* w-boron nitride(11-20) slab [P63mc], film 7.6 angstroms in thickness: HSE06@PBE E_vac − E_VBM 7.53 eV
* SiSn [P-6m2], (0001) surface, 7.0 Å film, hydrogen-capped: PET-OMAD-S (machine-learned potential) γ (relative to bulk and molecular H2) 0.419 J m⁻²